Computed values

FePbGe in Pbcm / rSCAN (remark: doubtful: it includes the strain energy of another functional's geometry) / relative energy vs. Ima2 ordering: -58.14 meV per atom